Crystal & Symmetry & System & Functional & Remark & Result \\
\hline
InAlAsSb & P3m1 & Mg substituting for In (next to 1 As and 3 Sb), 1 in 8 & LDA & doubtful & total magnetization of the cell 0.003 Bohr magnetons; highest spin moment of any atom 0.001 Bohr magnetons \\
Sc3AlAs4S16 & I-4 & - & LDA & doubtful: the cell and its end members may not have kept one structure & enthalpy of mixing ΔH$_{mix}$ from the I$\bar{4}$ end members ScAsS$_{4}$ and AlAsS$_{4}$ 13.56 meV/atom \\
CoGaRuV & F$\bar{4}$3m, No. 216 & - & PBEsol & - & bulk modulus B 238 GPa \\
Ba$_{3}$Nb$_{2}$O$_{9}$Sr & P$\bar{3}$m1, No. 164 & point defect $\mathrm{Sc_{Ba}}$ (12-fold site), 1-in-9 replacement & PET-OMat-S (machine-learned potential) & doubtful: the cell's symmetry or starting geometry may have kept it from a lower structure & energy of substitution 1.41 eV \\